Within ωB97M-V//PBE0-D3(BJ), the gas-phase reaction AsH2(NH2) → AsH + NH3 (remark: not checked against measurements) is found to have a reaction enthalpy at 298 K of 108.9 kJ/mol, a Gibbs energy of reaction at 298 K and 1 bar of 71 kJ/mol, a Gibbs energy of reaction at 500 K and 1 bar of 45 kJ/mol and a Gibbs energy of reaction at 700 K and 1 bar of 20 kJ/mol.

Within LDA, the tetragonal (P42/nmc) phase of HfO₂ doped with Mg on 3.12% of cation sites, with 1.56% of the O sites vacant for charge compensation (in-plane cell vectors of the polar phase's (111) plane scaled by +3% biaxial strain, own orientation of lowest energy, one special quasi-random Hf₃₁MgO₆₃ cell) (remark: not checked against measurements; the tetragonal cell is distorted, and is tetragonal only on average) is found to have a mean optical permittivity of 5.01.

fluorine substituting for oxygen in amorphous indium gallium oxide with In:Ga = 1:5 (averaged over sites, E_F = CBM, ½F₂ and ½O₂ references) was studied in r²SCAN (remark: a learned potential made the glass; not checked against measurements; some of its traps are shallow in r2SCAN, and may ionise in a larger cell), where its formation energy (charge -1) equals 0.82 eV.

An O atom (bonded to 2 In and 2 Zn; 3.44 Å from the defect) at interstitial H (charge -1; as H on metal; nearest metals Zn at 1.6 Å, In at 2.0 Å, Zn at 2.5 Å, Zn at 2.5 Å and Ga at 3.0 Å) in non-crystalline InGaZnO₄ was studied in r²SCAN (remark: not checked against measurements; a learned potential made the glass; usually not the lowest form at this charge; without the cell's charged background, about 0.2 eV higher per unit of positive charge; with the core hole its sign may differ), where its initial-state O 1s binding-energy shift (relative to its element's mean in the defect-free film) equals -0.41 eV and its initial-state O 1s binding-energy shift (relative to the same atom without the defect) equals -0.33 eV.

the reactant complex of the gas-phase ligand exchange Cu(dmap)2 + SiH2Cl2 → Cu(dmap)Cl + SiH2ClOCH(CH2N(CH3)2)(CH3) (doublet; dmap: 1-dimethylamino-2-propoxide) was studied in ωB97X-D3(BJ), where its Cu-O distance (bond that the reaction breaks) equals 2.01 Å, its Cu-O Mayer bond order (bond that the reaction breaks) equals 0.80, its Si-Cl distance (bond that the reaction breaks) equals 2.13 Å, its Si-Cl Mayer bond order (bond that the reaction breaks) equals 0.94, its Cu-Cl distance (bond that the reaction forms) equals 2.66 Å and its Cu-Cl Mayer bond order (bond that the reaction forms) equals 0.25.

Within r2SCAN + defect scattering theory, Zr on Si's site in ZrSi (space group Cmcm) (remark: not checked against measurements) is found to have a residual resistivity in the dilute limit (averaged over directions) of 77.8 μΩ cm per at.%, a residual resistivity in the dilute limit (along a) of 81.1 μΩ cm per at.%, a residual resistivity in the dilute limit (along b) of 88.8 μΩ cm per at.% and a residual resistivity in the dilute limit (along c) of 63.6 μΩ cm per at.%.

The etch step (*Si)SiBr3 → *SiBr + SiBr2(g) (SiBr2 leaving) on H-terminated Si(111) with one H per top-layer Si atom (1.15 nm² supercell) was studied in RPBE//r2SCAN+rVV10 (remark: r2SCAN+rVV10 missed its lab check on barriers), where its activation barrier equals 1.49 eV, its reverse barrier (from the adsorbed products) equals 0.56 eV and its overall barrier (largest rise from any state to a later one, desorption included) equals 1.49 eV.

A surface Ge atom (bonded to 4 Ge; 2.9 Å below the surface's top heavy atom; one of 9 alike) of chlorine-passivated Ge(111) surface with one Cl per outermost Ge atom was studied in HSE06 ΔSCF on r2SCAN+rVV10 geometries (remark: a 3p hole stands in for the 3d one), where its core-level Ge 3d5/2 binding energy (from the vacuum level, calibrated to one measured line) equals 35.48 eV and its core-level Ge 3d5/2 binding-energy shift (relative to the substrate's own line) equals -0.08 eV.

Within rev-vdW-DF2, loss of one H atom from adsorbed CH₃ to the surface, forming CH₂* and H*, on Si-terminated CoSi₂(111) is found to have a C-H distance in the transition state (breaking bond) of 1.74 Å, a magnitude of the transition state's imaginary frequency (rigid slab) of 643 cm-1, a net Bader charge on the adsorbate in the transition state of -0.93 e and a zero-point correction to the forward barrier of -0.13 eV.

Within HISS, Fe on Ga's site in wurtzite GaN (space group P63mc) (net spin 5 μB at charge 0 and 4 μB at charge -1) (remark: this level is far from its measurements; such barriers missed their lab check, and real ones can be far lower) is found to have a classical capture barrier from the configuration-coordinate curves (electron capture at charge 0) of 0.21 eV, a Marcus capture barrier (electron capture at charge 0) of 0.19 eV, a classical capture barrier from the configuration-coordinate curves (hole capture at charge -1) of 1.88 eV and a Marcus capture barrier (hole capture at charge -1) of 1.87 eV.

the intermediate in the aqueous cleavage of the Si-O bond of Si(CH3)3-OSi(OH)3 (a cluster model of a silylated oxide or low-k film) by F⁻ (3 further explicit waters, etchant at 1 mol/L, associative path; at this point: adduct) was studied in ωB97M-V/SMD//B3LYP-D4, where its Si-O Wiberg bond order (bond to the leaving group) equals 0.38, its intrinsic atomic orbital charge on the central Si equals 1.58 e, its intrinsic atomic orbital charge on the leaving O equals -1.03 e and its Si-F Wiberg bond order (new bond) equals 0.41.

A Ga atom (neighbours O at 1.82, 1.84, 1.88 and 1.93 Å; nearest metal Zn at 3.03 Å; 4.77 Å from the defect) at an O vacancy (charge +1; the missing O was bonded to 2 Ga and 1 Zn; nearest metals Ga at 1.8 Å, Ga at 2.0 Å, Zn at 2.6 Å, Zn at 3.0 Å and Zn at 3.4 Å) in a-Ga-Zn-O (cation ratio Ga:Zn = 1:5) was studied in HSE06 on r2SCAN geometries (remark: not checked against measurements; a learned potential made the glass; this method's Ga and In couplings were 30 to 70% too small in two measured radicals; the isotropic part lacks core polarization; this form is never the stable one in HSE06), where its isotropic ⁶⁹Ga hyperfine coupling equals 56.9 MHz, its principal ⁶⁹Ga hyperfine value (smallest in size) equals 53.4 MHz, its principal ⁶⁹Ga hyperfine value (middle in size) equals 53.6 MHz and its principal ⁶⁹Ga hyperfine value (largest in size) equals 63.6 MHz.

Within ωB97M-V//r2SCAN+rVV10, the reaction O-SiH(NMe2)2* + NH3 → O-SiH(NH2)(NMe2)* + HNMe2 (co-reactant's ligand exchange; following O-H* + SiH(NMe2)3 → O-SiH(NMe2)2* + HNMe2; the grafted Si is bonded to one O of the surface) on α-cristobalite SiO₂(101) surface with a single-silanol density of 4.9 nm⁻² (1.63 nm² supercell) (remark: r2SCAN+rVV10 missed its lab check on barriers; a higher saddle may lie on the way; the saddle covers only a later part of the step; the saddle may be that of another motion) is found to have an activation barrier (from the adsorbed state) of 0.65 eV, a transition-state energy (relative to the separated reactants) of -0.01 eV, a reverse barrier (from the adsorbed products) of 0.51 eV and an overall barrier (largest rise from any state to a later one, desorption included) of 0.88 eV.

Within LAK + Boltzmann transport with a constant mean free path, hexagonal ZrRuAs (r2SCAN-optimized geometry) (remark: the same calculation in r2SCAN missed its lab check; so anisotropic that a polycrystal's value can lie far from the mean) is found to have an apparent carrier density from the size of the mean Hall coefficient at 295 K of 1.07 ×10²² cm⁻³ and a Hall mobility at 295 K per nm of mean free path of 3.60 cm²/(V s).

H atom transfer from adsorbed CH₂CHCHCH to the Si-terminated (112) surface of tetragonal MoSi₂, leaving CHCHCHCH* was studied in harmonic transition-state theory on rev-vdW-DF2 (remark: this method missed its lab check on barriers; the surface itself rearranges), where its log10 of the forward rate constant in s⁻¹ (200 °C) equals -1.8, its log10 of the forward rate constant in s⁻¹ (300 °C) equals 0.8, its log10 of the forward rate constant in s⁻¹ (400 °C) equals 2.6 and its log10 of the backward rate constant in s⁻¹ (300 °C, per site at unit coverages) equals 2.9.

Within HSE06-D3(BJ) on r2SCAN+rVV10 geometries, a 0°-aligned WS₂/WS₂ bilayer (bottom layer AbA, top layer BcB) (biaxial strain of -4%, stacking sequence read from the bottom up, capital letters denote anions) (remark: not checked against measurements) is found to have an electrostatic potential step (vacuum above minus below) of -36.1 mV.